the C-site vacancy in the interface region of SiO2 on a 4H-SiC(1-100) substrate (2.0 Å into the 4H-SiC from interface 1, at a site bonded to 4 Si) was studied in HSE (remark: one site in one model; a metastable level; this method missed its lab check), where its vertical transition level for charge 0 to -1 above the VBM of 4H-SiC equals 3.52 eV, its reorganization energy in the final charge state, q = 0 → -1 equals 0.62 eV, its vertical transition level for charge -1 to 0 above the VBM of 4H-SiC equals 2.08 eV, its reorganization energy in the final charge state, q = -1 → 0 equals 0.81 eV and its mass-weighted distortion ΔQ (0/-1) equals 3.3 amu^½ Å.